Relaxed structures from a DFT study of Ga on In's site at the P core of the 90° Shockley partial in InP (F-43m)

They can include metastable forms and reference structures, such as a clean host or a free molecule. Learned potentials proposed many of the starting structures, and made any amorphous part.

The defect in the dipole's cell (GaIn287P288), relaxed in r2SCAN:
576
Lattice="20.4103 -20.5032 0.021 22.9027 20.5032 -0.0398 0 0 16.707" pbc="T T T"
P 11.421 -10.682 0.026
P 21.139 -7.262 0.002
P 28.309 -7.26 0.002
In 8.951 -6.368 0.015
In 23.548 -6.398 0
In 30.709 -6.422 0.025
P 30.802 -3.853 0.014
P 37.685 -3.915 0.011
P 8.85 -3.813 0.014
P 23.698 -3.836 -0.004
In 3.957 -2.977 0.007
In 18.931 -2.986 -0.003
P 19.367 -0.452 -0.009
In 1.085 0.425 0.011
In 8.18 0.405 0.034
P 36.88 2.932 -0.009
P 22.073 2.991 -0.011
In 17.376 3.9 -0.006
In 24.489 3.868 -0.013
P 17.441 6.444 0.004
P 24.599 6.423 -0.006
P 31.885 6.36 0.04
In 34.315 7.233 0.003
In 19.831 7.283 -0.005
In 27.019 7.269 -0.001
P 12.647 9.791 -0.013
P 19.84 9.835 0.002
P 27.052 9.829 -0.006
In 15.041 10.627 0.033
In 22.234 10.7 -0.008
In 29.472 10.686 0.007
P 29.439 13.248 -0.016
P 22.177 13.259 -0.01
In 17.386 14.038 0.002
In 24.583 14.109 -0.02
P 24.445 16.666 -0.036
In 19.636 17.494 -0.033
P 3.515 -0.44 0.069
In 31.869 3.783 0.115
P 15.004 13.176 0.09
In 14.545 0.592 0.195
In 33.21 -3.07 0.305
P 33.998 -0.598 0.956
In 12.054 0.594 1.461
P 12.754 -3.721 1.927
P 36.07 -0.578 1.863
In 12.673 -6.299 2.029
P 30.062 -0.497 2.005
In 25.392 0.447 1.991
P 11.424 3.037 2.011
In 6.754 3.896 2.03
In 13.786 3.94 2.046
In 9.064 7.281 2.028
P 17.624 -17.504 2.084
In 20.035 -16.648 2.092
P 19.911 -14.095 2.091
P 27.082 -14.06 2.065
In 15.028 -13.278 2.099
In 22.318 -13.241 2.09
P 15.036 -10.697 2.093
P 22.285 -10.684 2.087
P 29.449 -10.678 2.077
In 31.859 -9.897 2.088
In 10.217 -9.767 2.115
In 17.462 -9.83 2.094
In 24.685 -9.821 2.088
P 31.848 -7.357 2.095
P 17.517 -7.262 2.099
P 24.722 -7.265 2.086
P 10.232 -7.18 2.101
In 19.944 -6.406 2.092
In 27.122 -6.421 2.085
P 27.231 -3.862 2.076
P 5.218 -3.815 2.105
P 20.101 -3.845 2.097
In 36.528 -3.11 2.126
In 22.525 -2.967 2.08
In 29.628 -3.038 2.093
In 7.643 -2.915 2.14
In 15.281 -2.929 2.058
P 15.907 -0.442 2.116
P 22.951 -0.427 2.058
In 4.775 0.43 2.13
In 18.28 0.425 2.107
In 40.8 0.449 2.051
P 4.39 2.977 2.069
P 18.507 2.982 2.082
P 25.71 2.995 2.062
In 35.557 3.67 2.096
In 28.163 3.827 2.073
In 20.899 3.855 2.083
P 35.515 6.279 2.079
P 21.005 6.412 2.085
P 28.243 6.394 2.082
P 13.839 6.475 2.081
In 30.676 7.242 2.132
In 16.244 7.262 2.093
In 23.404 7.283 2.084
P 16.244 9.809 2.116
P 23.435 9.843 2.083
P 30.706 9.822 2.095
In 18.634 10.661 2.092
In 25.846 10.701 2.081
P 18.583 13.214 2.093
P 25.809 13.262 2.071
In 20.963 14.099 2.082
In 28.226 14.129 2.076
P 20.822 16.659 2.069
In 23.213 17.517 2.052
P 22.804 20.061 2.058
In 34.229 -6.535 2.225
P 7.23 -0.377 2.252
P 33.032 2.883 2.253
P 34.183 -3.996 2.419
In 32.363 0.415 2.656
P 12.319 -0.42 3.853
P 39.424 -0.395 4.046
In 28.838 0.429 4.037
Ga 37.089 0.425 4.05
In 11.645 -2.885 4.087
P 26.453 -0.438 4.13
In 1.123 0.435 4.148
P 36.863 2.815 4.144
P 14.922 2.972 4.119
P 7.873 3.104 4.14
In 39.271 3.8 4.125
In 10.265 3.937 4.11
P 10.255 6.48 4.119
P 24.432 16.652 4.14
P 21.227 -17.517 4.178
In 23.628 -16.66 4.182
P 16.263 -14.137 4.178
P 23.506 -14.106 4.178
In 18.685 -13.264 4.177
In 25.901 -13.251 4.171
P 11.423 -10.689 4.193
P 18.671 -10.7 4.176
P 25.854 -10.699 4.174
In 28.251 -9.872 4.169
In 13.835 -9.772 4.17
In 21.086 -9.838 4.175
P 21.139 -7.277 4.174
P 28.249 -7.33 4.175
P 13.861 -7.187 4.15
In 30.661 -6.593 4.189
In 16.312 -6.367 4.182
In 23.543 -6.405 4.171
In 9.031 -6.238 4.193
P 30.641 -4.069 4.168
P 37.699 -3.927 4.209
P 16.433 -3.804 4.189
P 23.689 -3.847 4.166
P 9.065 -3.632 4.198
In 3.934 -2.989 4.183
In 18.901 -2.966 4.178
In 26.094 -2.985 4.161
In 40.011 -2.942 4.153
P 3.527 -0.447 4.173
P 19.365 -0.434 4.234
In 14.716 0.399 4.193
In 21.795 0.437 4.177
P 29.358 2.949 4.183
P 22.088 2.989 4.165
In 17.311 3.83 4.163
In 24.505 3.859 4.155
P 17.407 6.39 4.181
P 24.616 6.422 4.165
P 31.879 6.353 4.243
In 19.802 7.25 4.173
In 34.314 7.226 4.16
In 12.651 7.287 4.169
In 27.034 7.283 4.166
P 12.638 9.827 4.175
P 19.826 9.807 4.177
P 27.079 9.852 4.164
In 15.047 10.611 4.213
In 22.22 10.681 4.171
In 29.502 10.734 4.174
P 22.171 13.24 4.163
P 29.508 13.315 4.158
In 17.393 14.026 4.191
In 24.573 14.096 4.157
In 31.849 3.776 4.331
P 15.023 13.15 4.268
In 8.355 0.585 4.38
In 32.927 -3.127 4.487
P 32.256 -0.639 5.124
In 10.842 0.586 5.65
P 30.181 -0.63 5.952
P 36.168 -0.458 6.036
In 40.775 0.432 6.125
In 29.585 -3.124 6.241
In 25.365 0.461 6.247
P 11.43 3.036 6.174
In 20.89 3.841 6.25
In 13.82 3.855 6.222
In 28.13 3.856 6.245
P 13.833 6.413 6.239
P 35.564 6.373 6.241
In 9.066 7.277 6.22
P 25.8 13.245 6.242
In 20.965 14.106 6.243
In 28.216 14.106 6.24
P 20.819 16.669 6.213
In 23.211 17.528 6.221
P 22.816 20.076 6.178
P 17.599 -17.518 6.258
In 20.018 -16.663 6.263
P 19.899 -14.106 6.268
P 27.082 -14.066 6.274
In 22.309 -13.252 6.266
In 15.071 -13.232 6.263
P 15.052 -10.665 6.253
P 22.276 -10.693 6.267
P 29.451 -10.678 6.261
In 31.855 -9.874 6.289
In 10.22 -9.772 6.279
In 17.479 -9.819 6.262
In 24.675 -9.83 6.259
P 17.53 -7.259 6.255
P 24.707 -7.276 6.263
P 31.849 -7.332 6.301
P 10.232 -7.184 6.277
In 19.954 -6.406 6.261
In 27.109 -6.45 6.265
In 12.672 -6.302 6.262
P 27.192 -3.895 6.262
P 5.198 -3.844 6.261
P 20.108 -3.85 6.255
P 12.742 -3.718 6.268
In 22.531 -2.976 6.257
In 36.51 -3.019 6.254
In 7.611 -2.922 6.263
In 15.249 -2.914 6.3
P 6.986 -0.434 6.314
P 22.959 -0.438 6.262
In 4.617 0.424 6.295
In 18.122 0.431 6.308
P 4.381 2.982 6.256
P 18.484 2.977 6.256
P 25.691 3.006 6.254
In 35.654 3.807 6.253
In 6.755 3.887 6.256
P 20.999 6.402 6.259
P 28.233 6.416 6.263
In 16.228 7.244 6.271
In 23.402 7.27 6.252
In 30.664 7.267 6.306
P 16.24 9.794 6.299
P 23.432 9.83 6.255
P 30.701 9.84 6.27
In 18.633 10.645 6.268
In 25.843 10.685 6.252
P 18.592 13.196 6.271
In 34.24 -6.518 6.369
P 15.661 -0.377 6.416
P 33.222 2.939 6.424
P 34.2 -3.971 6.485
In 33.871 0.467 6.784
P 10.571 -0.437 8.028
In 37.362 0.406 8.139
In 29.135 0.436 8.195
In 25.893 -13.203 8.346
P 25.872 -10.653 8.349
In 13.844 -9.804 8.349
In 28.276 -9.821 8.346
P 13.895 -7.234 8.326
In 16.335 -6.398 8.349
P 37.683 -3.917 8.34
P 16.486 -3.844 8.345
P 23.698 -3.837 8.35
In 26.104 -2.959 8.344
In 11.269 -2.905 8.259
P 19.367 -0.452 8.345
P 39.742 -0.455 8.274
P 26.649 -0.431 8.262
In 1.088 0.425 8.343
In 21.771 0.441 8.33
P 36.879 2.933 8.341
P 7.931 2.981 8.322
P 22.073 2.991 8.343
P 29.395 2.977 8.311
P 15.001 3.106 8.335
In 10.292 3.892 8.274
In 17.376 3.9 8.349
In 24.489 3.867 8.341
In 39.292 3.853 8.321
P 10.253 6.441 8.301
P 24.599 6.423 8.348
In 12.655 7.248 8.326
In 34.314 7.235 8.336
P 12.647 9.792 8.34
P 27.053 9.829 8.347
In 22.234 10.7 8.342
P 29.439 13.248 8.338
P 22.177 13.259 8.333
In 17.386 14.035 8.346
In 24.583 14.109 8.33
P 24.447 16.665 8.309
In 19.634 17.493 8.32
P 21.214 -17.522 8.353
In 23.613 -16.66 8.359
P 16.28 -14.092 8.359
P 23.508 -14.1 8.355
In 18.701 -13.238 8.359
P 11.42 -10.681 8.37
P 18.675 -10.678 8.357
In 21.09 -9.824 8.355
P 21.138 -7.263 8.355
P 28.303 -7.265 8.355
In 8.952 -6.369 8.368
In 23.547 -6.399 8.354
In 30.703 -6.431 8.377
P 30.784 -3.864 8.363
P 8.85 -3.813 8.367
In 3.957 -2.977 8.356
In 18.932 -2.986 8.35
P 3.516 -0.44 8.413
In 8.181 0.405 8.387
P 17.441 6.444 8.359
P 31.886 6.356 8.389
In 19.832 7.282 8.35
In 27.02 7.268 8.353
P 19.841 9.834 8.36
In 15.04 10.629 8.386
In 29.473 10.686 8.361
P 15.003 13.18 8.444
In 14.545 0.592 8.549
In 31.872 3.778 8.462
In 33.185 -3.081 8.639
P 33.946 -0.608 9.225
In 12.054 0.594 9.814
P 36.015 -0.624 10.074
P 12.753 -3.72 10.28
In 25.393 0.448 10.346
P 17.622 -17.505 10.439
In 20.034 -16.647 10.445
P 19.913 -14.094 10.444
P 27.081 -14.061 10.419
In 15.032 -13.266 10.449
In 22.32 -13.241 10.443
P 15.037 -10.687 10.445
P 22.286 -10.684 10.44
P 29.448 -10.68 10.43
In 31.858 -9.899 10.442
In 17.465 -9.824 10.447
In 24.686 -9.821 10.441
P 31.844 -7.359 10.448
P 24.722 -7.265 10.44
In 19.945 -6.404 10.446
In 27.122 -6.422 10.439
In 12.674 -6.299 10.381
P 27.231 -3.862 10.43
In 22.527 -2.966 10.434
In 29.627 -3.04 10.45
In 15.281 -2.929 10.411
P 30.061 -0.499 10.363
P 22.952 -0.426 10.412
In 40.843 0.451 10.387
P 4.389 2.976 10.421
P 11.424 3.038 10.365
P 18.507 2.983 10.436
P 25.712 2.995 10.416
In 35.547 3.718 10.43
In 28.166 3.827 10.426
In 6.753 3.895 10.383
In 13.786 3.941 10.4
In 20.899 3.855 10.437
P 35.51 6.314 10.42
P 21.005 6.413 10.441
P 28.245 6.394 10.435
P 13.839 6.476 10.435
In 9.064 7.28 10.382
In 16.243 7.265 10.447
In 23.404 7.284 10.438
P 23.434 9.844 10.434
P 30.707 9.82 10.448
In 18.632 10.667 10.446
In 25.846 10.701 10.434
P 18.58 13.221 10.445
P 25.808 13.263 10.423
In 20.967 14.087 10.428
In 28.226 14.129 10.429
P 20.833 16.643 10.408
In 23.221 17.512 10.4
P 22.834 20.058 10.396
In 10.219 -9.769 10.465
P 17.519 -7.257 10.452
P 10.233 -7.182 10.454
P 5.217 -3.815 10.456
P 20.102 -3.843 10.45
In 36.514 -3.137 10.45
In 7.643 -2.916 10.493
P 15.907 -0.442 10.47
In 4.773 0.429 10.479
In 18.28 0.425 10.46
In 30.68 7.238 10.484
P 16.242 9.811 10.47
In 34.223 -6.532 10.578
P 7.229 -0.378 10.603
P 33.038 2.884 10.603
P 34.164 -3.991 10.765
In 32.367 0.414 10.995
P 12.317 -0.42 12.207
In 11.644 -2.886 12.44
P 39.564 -0.438 12.405
In 28.84 0.429 12.394
In 37.087 0.424 12.351
P 21.226 -17.518 12.532
In 23.627 -16.661 12.535
P 16.277 -14.104 12.531
P 23.506 -14.106 12.531
In 25.901 -13.251 12.525
In 18.698 -13.247 12.531
P 11.423 -10.683 12.547
P 18.678 -10.687 12.53
P 25.854 -10.699 12.528
In 28.251 -9.872 12.523
In 13.836 -9.768 12.524
In 21.092 -9.831 12.529
P 21.142 -7.272 12.528
P 28.25 -7.329 12.529
P 13.862 -7.184 12.504
In 30.662 -6.591 12.543
In 16.312 -6.365 12.536
In 23.547 -6.402 12.526
In 9.031 -6.24 12.546
P 30.646 -4.066 12.524
P 16.433 -3.802 12.543
P 23.692 -3.845 12.521
In 3.935 -2.99 12.536
In 18.901 -2.964 12.531
In 26.097 -2.984 12.518
P 3.533 -0.447 12.526
P 26.455 -0.437 12.484
In 1.131 0.435 12.501
In 14.715 0.399 12.546
In 21.795 0.438 12.53
P 29.36 2.949 12.537
P 14.922 2.972 12.473
P 22.089 2.99 12.519
P 36.849 2.967 12.501
P 7.873 3.104 12.494
In 17.311 3.831 12.516
In 39.287 3.84 12.481
In 10.264 3.938 12.464
In 24.506 3.86 12.508
P 17.407 6.391 12.534
P 24.617 6.424 12.518
P 10.255 6.481 12.472
In 34.312 7.234 12.516
In 12.652 7.288 12.522
In 19.8 7.253 12.527
In 27.036 7.284 12.519
P 12.639 9.829 12.529
P 19.824 9.811 12.531
P 27.08 9.853 12.518
In 22.22 10.679 12.524
In 29.503 10.734 12.527
P 22.17 13.237 12.517
P 29.508 13.315 12.511
In 17.391 14.048 12.542
In 24.573 14.095 12.51
P 24.432 16.65 12.493
In 19.636 17.526 12.485
P 37.7 -3.899 12.556
P 9.063 -3.633 12.552
P 19.366 -0.433 12.588
P 31.882 6.349 12.597
In 15.047 10.618 12.566
P 15.023 13.159 12.62
In 8.351 0.584 12.735
In 31.854 3.769 12.688
In 32.931 -3.118 12.85
P 32.27 -0.627 13.492
In 10.839 0.585 14.004
P 30.187 -0.627 14.305
P 36.138 -0.497 14.514
In 40.818 0.436 14.494
P 11.429 3.035 14.527
P 22.845 20.074 14.544
P 17.599 -17.516 14.611
In 20.018 -16.66 14.618
P 19.903 -14.103 14.622
P 27.081 -14.067 14.627
In 22.312 -13.25 14.621
In 15.073 -13.222 14.62
P 15.054 -10.657 14.609
P 22.278 -10.691 14.62
P 29.449 -10.679 14.615
In 31.853 -9.876 14.643
In 10.221 -9.774 14.638
In 17.48 -9.814 14.616
In 24.677 -9.828 14.613
P 17.531 -7.255 14.609
P 24.71 -7.274 14.617
P 10.233 -7.185 14.632
In 19.955 -6.403 14.615
In 27.112 -6.447 14.62
In 12.672 -6.302 14.617
P 27.199 -3.893 14.618
P 5.196 -3.844 14.617
P 20.109 -3.848 14.608
P 12.742 -3.718 14.622
In 29.593 -3.12 14.599
In 22.532 -2.975 14.611
In 36.509 -3.046 14.632
In 7.609 -2.922 14.618
P 22.959 -0.437 14.616
In 25.365 0.462 14.6
P 4.379 2.981 14.61
P 18.485 2.978 14.609
P 25.692 3.007 14.607
In 20.89 3.842 14.602
In 35.639 3.841 14.632
In 6.754 3.886 14.61
In 13.819 3.856 14.576
In 28.131 3.858 14.599
P 13.833 6.413 14.592
P 20.999 6.403 14.611
P 28.235 6.417 14.616
P 35.559 6.401 14.608
In 16.228 7.246 14.624
In 9.065 7.276 14.574
In 23.402 7.271 14.605
P 23.431 9.832 14.611
P 30.702 9.84 14.623
In 18.63 10.653 14.621
In 25.843 10.685 14.606
P 18.587 13.207 14.624
P 25.799 13.245 14.597
In 20.968 14.095 14.602
In 28.215 14.106 14.593
P 20.83 16.654 14.578
In 23.218 17.524 14.579
P 31.845 -7.334 14.655
In 34.235 -6.524 14.725
In 15.249 -2.913 14.654
P 6.983 -0.435 14.67
In 4.612 0.423 14.654
In 18.122 0.431 14.661
In 30.667 7.267 14.66
P 16.239 9.797 14.651
P 34.193 -3.979 14.847
P 15.661 -0.377 14.77
P 33.221 2.937 14.79
In 33.863 0.466 15.206
P 10.57 -0.437 16.382
In 29.135 0.438 16.547
In 11.269 -2.905 16.613
P 39.751 -0.455 16.625
P 26.648 -0.43 16.615
In 37.368 0.401 16.565
In 10.292 3.892 16.628
P 21.215 -17.522 16.709
In 23.613 -16.659 16.714
P 16.28 -14.092 16.713
P 23.509 -14.099 16.71
In 18.701 -13.238 16.712
In 25.894 -13.201 16.7
P 18.675 -10.677 16.71
P 25.874 -10.651 16.703
In 13.844 -9.805 16.707
In 21.09 -9.823 16.708
In 28.279 -9.817 16.7
P 13.895 -7.235 16.681
In 16.335 -6.398 16.703
P 16.486 -3.844 16.699
In 26.105 -2.958 16.697
In 21.77 0.442 16.683
P 7.931 2.981 16.675
P 29.394 2.979 16.666
P 15.001 3.106 16.688
In 39.291 3.854 16.674
P 10.253 6.44 16.654
In 12.655 7.248 16.68
